According to HSE06, Zn2CaSr3N3Cl3 (space group Cm) (remark: doubtful: it includes the strain energy of another functional's geometry) has an energy of mixing from SrCaNCl and SrZnNCl in the R3m structure of -55.75 meV/atom.